Calculated properties

At the r2SCAN+rVV10 level, an inhibitor layer of butanethiol (bound by BuSH → C4H9S* + ½ H2) on bare Pt(111) (1.67 nm² cell, 0.6 molecules per nm²) shows a mean length of the S-Pt bonds to the surface of 2.29 Å, a mean Bader charge of a molecule's largest adsorbed fragment of 0.10 e and a change in the cell's dipole moment from the uninhibited surface (positive if its positive end points outward) of 0.55 e Å.